Computed values

When Mg2Pb3S5 (space group C2/m) is calculated with HSE, the average Mg-site bond length (6 nearest neighbors) is 2.745 Å.

We ran GGA-PBEsol on Sn3MgPb2S6 (space group C2/m) and found that its average Mg-site bond length (6 nearest neighbors) is 2.696 Å.

When MgBiF6 (space group C2/m) is calculated with r2SCAN+D3(BJ), the average Mg-site bond length (6 nearest neighbors) is 1.988 Å.

When MgSr2BaTe4 (space group P2/m) is calculated with GGA-PBEsol, the average Mg-site bond length (6 nearest neighbors) is 3.147 Å.

We ran GGA-PBEsol on MgSnPb2Te4 (space group C2/m) and found that its average Mg-site bond length (6 nearest neighbors) is 3.006 Å.

We ran GGA-PBEsol on SnMg5S5Se (space group Pm) and found that its average Mg-site bond length (6 nearest neighbors) is 2.645 Å.

When HgMg5O6 (space group C2/m) is calculated with r²SCAN, the average Mg-site bond length (6 nearest neighbors) is 2.145 Å.